Calculated properties

DFT (r2SCAN) gives Fe$_6$CaGe$_6$ (space group P6/mmm) a Ge–Ge nearest-neighbor distance of 2.50 Å, a nearest-neighbour Fe–Ge distance of 2.51 Å and a nearest-neighbour Ca–Ge distance of 2.83 Å.